Ti–O bond cleavage in the titanium silicate cluster model Ti(OH)3–OSi(OH)3 by HF with H3O⁺ in aqueous solution, 3 additional explicit water molecules, 1 M preassociated etchant, incoming ligand binds to the metal first
functional: r2SCAN-D4/SMD//B3LYP-D4
remark: this method missed its lab check; in ωB97M-V/SMD it lies below a neighboring minimum, so is no barrier from that side; includes the metal's uptake of water; the metal may hold too few waters; forms with a further bridge, which can be much lower, were left out
ΔG at 25 °C from the separated reactants to the first transition state (Ti–F bond formation with hydrogen transfer): -14.0 kJ mol⁻¹